Task: estimate the HSE06 result for Si on Hf's site near the interface of orthorhombic Hf0.5Zr0.5O2(100) on amorphous SiO2 (0.1 Å into the amorphous SiO2 from interface 1, at a site bonded to 6 O) (remark: one site in one model; shallow levels aren't counted; includes a wider rearrangement of the stack).
Answer: most stable charge state for EF at the valence band maximum of orthorhombic Hf0.5Zr0.5O2 0.00 e and most stable charge state for EF at the conduction band minimum of orthorhombic Hf0.5Zr0.5O2 -2 e